* hexagonal K$_2$NaBi [P6$_3$/mmc], -1% equibiaxial strain in (0001): r2SCAN-L volume 39 Å³ per atom